CoPtPd₂Si₄ [Pm] by r2SCAN meta-GGA → average Pd-site bond length (10 nearest neighbors) 2.647 Å
Pt₃PdGe₄ [Pm] by r2SCAN meta-GGA → average Pd-site bond length (10 nearest neighbors) 2.749 Å